Calculated properties

MACE-MPA-0 (machine-learned potential) predicts that MoMn2Ga in Fm-3m has a GH of 102.8 GPa, a polycrystalline Young's modulus (Hill) of 266.9 GPa, a C11 of 305.6 GPa, a C12 of 177.3 GPa, a C44 of 141.1 GPa and a Poisson's ratio (Voigt–Reuss–Hill average) of 0.298.

r²SCAN predicts that Sc3In5 in Cmmm has an electronic DOS in a window of about ±0.4 eV centered on the Fermi energy of 0.571 states/eV per atom.

PBEsol gives the (110) face of RuFeIrSi in F-43m (6.2 Å thick film) a magnetization M of 0.86 μ_B/atom.

HSE06 gives CsI4 in P21/c a calculated lowest direct bandgap of 2.690 eV.

r²SCAN gives the neutral ruthenium vacancy (4-fold site) in Lu4Ru7Ge6 in Im-3m (34-atom simulation cell) an average outward displacement of the defect's nearest neighbors of -0.032 angstrom and a maximum host-atom displacement Δr_max of 0.059 angstrom.

r²SCAN gives Y3NiGa3Si2 in P31m a lattice parameter a of 6.859 angstrom and a unit-cell parameter c of 4.133 angstrom.

BEEF-vdW gives Y substituting for Ba (9-fold site) in Ba5Al5P in P-6m2 (1 in 15) an electronic DOS in a window of about ±0.4 eV centered on the Fermi energy of 0.450 states/eV per atom.

HSE06 gives the (110) face of MgSc2Hf in P4/mmm (11.3 Å thick film) an electron work function of 3.30 eV.

r²SCAN+rVV10 gives the (11-20) surface of PdNi3In6 in P3m1 (8.8 Å film) (remark: doubtful) an electronic DOS in a window of about ±0.2 eV centered on the Fermi energy of 0.420 states/eV per atom.

r²SCAN predicts that a neutral Ru vacancy (site 2 of 2) in NbWRu2O8 in Pmmm (36-atom cell) has an electronic DOS in a window of about ±0.4 eV centered on the Fermi energy of 0.562 states/eV per atom.

r²SCAN+D3(BJ)-ATM predicts that germanium incorporated on the arsenic sublattice in CaCu2As2 in P-3m1 (1-in-18 replacement) has an energy of substitution of 0.88 eV.

PBEsol gives La2Y3Pt2 in P-1 an electronic DOS in a window of about ±0.4 eV centered on the Fermi energy of 1.125 states/eV per atom.